Calculated properties

formula, space group, case, functional, remark, result
alpha-quartz SiO2, P3221, "As on Si's site next to Ge on Si's site, charge 0, spin 1/2, about C1 symmetry, nucleus: O with 1 Si at 1.62 Å and 1 As at 1.74 Å, 1.74 Å from the atom with the most spin", HSE06, this charge is never the stable one, a_iso(¹⁷O) -50.8 MHz; b(¹⁷O) in A∥ = a + 2b -4.52 MHz; quadrupolar coupling constant χ of oxygen-17 -7.98 MHz; asymmetry parameter η 0.30; net unpaired spin inside the atomic Voronoi polyhedron 0.026 electrons; atomic s spin population ρs (PAW sphere) 0.006 electrons
alpha-Al2O3, R-3c, "Fe on Al's site, charge +2, spin 3/2, about C3 symmetry, nucleus: O with 1 Fe at 1.80 Å and 3 Al at 1.93 to 2.13 Å, 1.8 Å from the atom with the most spin, mean of 3 alike", HSE06, -, a_iso(¹⁷O) -6.73 MHz; b(¹⁷O) in A∥ = a + 2b 6.76 MHz; quadrupolar coupling constant χ of oxygen-17 -5.98 MHz; asymmetry parameter η 0.35; net unpaired spin inside the atomic Voronoi polyhedron 0.078 electrons; atomic s spin population ρs (PAW sphere) 0.003 electrons
monoclinic HfO2, P21/c, "Ta on Hf's site, charge -1, spin 1, about C1 symmetry, nucleus: O with 3 Hf at 2.12 to 2.24 Å and 1 Ta at 2.21 Å, 2.21 Å from the atom with the most spin", PBEsol on HSE06 geometries, -, a_iso(¹⁷O) 0.98 MHz; b(¹⁷O) in A∥ = a + 2b -2.65 MHz; quadrupolar coupling constant χ of oxygen-17 -1.28 MHz; net unpaired spin inside the atomic Voronoi polyhedron 0.072 electrons